Formula & Case & Method & Remark & Initial-state chemical shift of the O 1s binding energy from its mean in the defect-free film [eV] & O 1s BE shift (initial state only, same atom, defective minus pristine) [eV] \\
\hline
amorphous form of InGaZnO$_4$ & O atom (bonded to 3 In and 1 Zn; 2.82 Å from the defect) at an O vacancy (charge 0; the missing O was bonded to 3 In and 1 Ga; nearest metals Ga at 1.4 Å, In at 1.9 Å, In at 2.2 Å, In at 2.6 Å and Ga at 3.4 Å) & r2SCAN & not checked against measurements; a learned potential made the glass; with the core hole its sign may differ & -0.23 & 0.28 \\